r²SCAN run on CsPt(SO4)2 [P-1] finished: hole band mass in a direction inclined at 5° to [100] = 2.1 m_0, effective mass of holes at 12° to the ac-plane normal = 15 m_0
r²SCAN run on CuInPdPt [Pmmm, No. 47] finished: V/N = 15.3 A^3/atom
r²SCAN run on In₃S₆Sc [R3, No. 146] finished: stiffness matrix element C11 = 132 GPa, stiffness matrix element C12 = 71.7 GPa, stiffness matrix element C13 = 58.0 GPa, stiffness matrix element C33 = 122 GPa, stiffness matrix element C44 = 26.8 GPa, stiffness matrix element C14 = 1.2 GPa
r²SCAN run on K2AcReN4 [I-4] finished: theoretical direct band gap with SOC = 2.06 eV
HSE run on Cr₂MgO₈P₂ [P-1, No. 2] finished: maximum absolute site-projected moment within Cr spheres = 3.12 μB
r²SCAN run on AgAlS₄Sb [Imma, No. 74] finished: Ag 4d contribution to N(EF) in states per eV per Ag atom = 0.077, Al 3p contribution to N(EF) in states per eV per Al atom = 0.006, Sb 5s contribution to N(EF) in states per eV per Sb atom = 0.48, Sb 5p contribution to N(EF) in states per eV per Sb atom = 0.032, S 3p contribution to N(EF) in states per eV per S atom = 0.37
r²SCAN+U+rVV10 run on C₄H₂₀MnN₂O₁₀S₂ [P-1, No. 2] finished: net magnetic moment μ = 0.00 Bohr magnetons per atom
r²SCAN+rVV10 run on As₄MnSr₄ [P4₂/nmc, No. 137] finished: bulk modulus B = 46 GPa